With HSE06 on r²SCAN geometries, we obtain for B on C's site at the extrinsic stacking fault on (111) in silicon carbide (SiC) (F$\bar{4}$3m, no. 216) (charge -1) (remark: not checked against measurements) a segregation energy (on the site nearest the fault plane, negative if bound, from the side of the polar fault on which the guest's energy is lower) of 0.089 eV and a segregation energy (on the lowest site near the fault, negative if bound, from the side of the polar fault on which the guest's energy is lower) of -0.037 eV.
Calculations on Ag on Ru's site at the coherent twin boundary on (111) in ruthenium (Ru) (Fm$\bar{3}$m, no. 225) with RPBE on r²SCAN geometries (remark: not checked against measurements; the reference site may not be converged) yield a segregation energy (on the site nearest the fault plane, negative if bound) of 0.326 eV and a segregation energy (on the lowest site near the fault, negative if bound) of -0.084 eV.